Q: What does r2SCAN+U give for Ba3CrO5 (space group I4/mcm)?
A: The electron mass m* in the basal (ab) plane is 1.8 m_0 and the effective mass of electrons along the crystallographic c axis is 0.82 m_0.

Q: What does r2SCAN give for Y4N2Te2S (space group C2/m)?
A: The me*[010] is 0.24 m_0, the electron mass 8° off the a-axis is 4.6 m_0 and the electron effective mass in a direction tilted 8 degrees from the perpendicular to the ab plane is 16 m_0.

Q: What does r2SCAN give for DyTiO3Cl (space group C2/m)?
A: The me*[010] is 2.2 m_0 and the electron mass 3° off the a-axis is 25 m_0.

Q: What does r2SCAN+U give for PbFeGe3O7(OH)2·H2O (space group P21/m)?
A: The electron effective mass along a direction 9° from [101] is 0.48 m_0, the electron effective mass along a direction 4° from [10−1] is 0.69 m_0 and the me*[010] is 3.4 m_0.

Task: estimate the r2SCAN result for Os2Ge3 (space group Pbcn).
Answer: effective mass of electrons along the crystallographic c axis 0.21 m_0, me*[010] 0.82 m_0 and electron m* (∥ a) 2.9 m_0

Task: estimate the r2SCAN result for BaP3 (space group C2/m).
Answer: me*[010] 0.26 m_0, electron effective mass in a direction tilted 2 degrees from the perpendicular to the ab plane 0.64 m_0 and electron mass 2° off the a-axis 1.5 m_0

Task: estimate the r2SCAN+rVV10 result for Ba5Sb3O (space group I4/mcm).
Answer: electron mass m* in the basal (ab) plane 1.2 m_0 and effective mass of electrons along the crystallographic c axis 33 m_0

Task: estimate the r2SCAN+rVV10 result for C26H36B10O8 (space group P-1).
Answer: electron mass 26° off the a-axis 4.2 m_0, me* at 16° from b 6.1 m_0 and electron effective mass along a direction 9° from [111] 14 m_0

Q: What does r2SCAN give for CsHf2(AsO4)3 (space group R-3c)?
A: The electron mass m* in the basal (ab) plane is 0.59 m_0 and the effective mass of electrons along the crystallographic c axis is 0.54 m_0.

Task: estimate the r2SCAN+rVV10 result for C16H15ClN4O2 (space group P-1).
Answer: electron effective mass along a direction 11° from [11−1] 3.1 m_0 and electron effective mass along a direction 18° from [1−11] 16 m_0

Q: What does r2SCAN+rVV10 give for Ba3LuYS6 (space group R-3c)?
A: The electron mass m* in the basal (ab) plane is 5.3 m_0 and the effective mass of electrons along the crystallographic c axis is 0.39 m_0.

Task: estimate the r2SCAN+rVV10 result for C18H18Cu3N18Na2O6 (space group P-1).
Answer: me* at 4° from c 13 m_0

Task: estimate the r2SCAN result for Rb2NaSc3F12 (space group R-3m).
Answer: electron mass m* in the basal (ab) plane 3.7 m_0

Q: What does r2SCAN+rVV10 give for LaYIn2Se4 (space group P2/m)?
A: The electron mass 2° off the a-axis is 0.43 m_0, the me*[010] is 0.77 m_0 and the electron effective mass in a direction tilted 2 degrees from the perpendicular to the ab plane is 2.8 m_0.

Task: estimate the r2SCAN+rVV10 result for Fr2AgAs (space group Cmcm).
Answer: effective mass of electrons along the crystallographic c axis 0.21 m_0, electron m* (∥ a) 0.24 m_0 and me*[010] 0.48 m_0

Task: estimate the r2SCAN+rVV10 result for C6H6AgNO2 (space group P21/c).
Answer: electron mass 2° off the a-axis 4.7 m_0, electron effective mass in a direction tilted 2 degrees from the perpendicular to the ab plane 13 m_0 and me*[010] 13 m_0

Q: What does r2SCAN give for BiMgO(AsO4) (space group P-1)?
A: The electron effective mass along a direction 19° from [10−1] is 0.70 m_0, the electron effective mass along a direction 6° from [101] is 0.96 m_0 and the effective mass of electrons (5° from the normal to the a–c plane) is 4.2 m_0.

Task: estimate the r2SCAN result for CaYb2O4 (space group Pnma).
Answer: me*[010] 11 m_0

Q: What does r2SCAN+U+rVV10 give for K3Na3MnCl8 (space group R-3m)?
A: The electron mass m* in the basal (ab) plane is 0.46 m_0 and the effective mass of electrons along the crystallographic c axis is 0.45 m_0.

Task: estimate the r2SCAN+U result for Mn3O4 (space group I41/a).
Answer: electron mass m* in the basal (ab) plane 2.6 m_0 and effective mass of electrons along the crystallographic c axis 5.4 m_0

Q: What does r2SCAN give for Sr2MgWN4 (space group Pmmn)?
A: The electron m* (∥ a) is 0.63 m_0, the me*[010] is 1.2 m_0 and the effective mass of electrons along the crystallographic c axis is 3.2 m_0.

Task: estimate the r2SCAN+rVV10 result for CdSnSBr2 (space group Cmcm).
Answer: electron m* (∥ a) 0.34 m_0, effective mass of electrons along the crystallographic c axis 0.80 m_0 and me*[010] 3.4 m_0

Task: estimate the r2SCAN result for SrPbTi2O6 (space group Amm2).
Answer: me*[010] 0.60 m_0 and electron m* (∥ a) 0.61 m_0

Task: estimate the r2SCAN+U result for Ce3CI5 (space group P-1).
Answer: electron effective mass m* along a direction tilted 19° from the reciprocal axis a* 3.1 m_0, me* at 14° from b 4.5 m_0 and electron effective mass perpendicular to the ab plane 45 m_0

Task: estimate the r2SCAN result for In2TeO6 (space group Pnnm).
Answer: effective mass of electrons along the crystallographic c axis 0.28 m_0, me*[010] 0.29 m_0 and electron m* (∥ a) 0.36 m_0

Q: What does r2SCAN give for NaCr2AmO8 (space group I-4m2)?
A: The electron mass m* in the basal (ab) plane is 38 m_0 and the effective mass of electrons along the crystallographic c axis is 9.3 m_0.

Task: estimate the r2SCAN result for BaLa2(TeO6)(O2) (space group P-1).
Answer: electron effective mass along a direction 11° from [1−10] 0.62 m_0, electron effective mass along a direction 2° from [11−1] 0.70 m_0 and electron effective mass along a direction 12° from [011] 0.92 m_0

Q: What does r2SCAN+rVV10 give for C4H4ClN3 (space group P21/c)?
A: The electron m* (∥ a) is 4.7 m_0 and the me*[010] is 36 m_0.

Q: What does r2SCAN+rVV10 give for MgAl2Se4 (space group I-4)?
A: The electron mass m* in the basal (ab) plane is 0.35 m_0 and the effective mass of electrons along the crystallographic c axis is 0.65 m_0.

Q: What does r2SCAN+rVV10 give for BiF5 (space group I4/m)?
A: The electron mass m* in the basal (ab) plane is 1.1 m_0 and the effective mass of electrons along the crystallographic c axis is 0.82 m_0.

Task: estimate the r2SCAN result for Tl2Ti(IO3)6 (space group R-3).
Answer: electron mass m* in the basal (ab) plane 4.1 m_0 and effective mass of electrons along the crystallographic c axis 7.2 m_0

Q: What does r2SCAN give for AcAuSbH (space group P3m1)?
A: The electron mass m* in the basal (ab) plane is 0.26 m_0 and the effective mass of electrons along the crystallographic c axis is 0.52 m_0.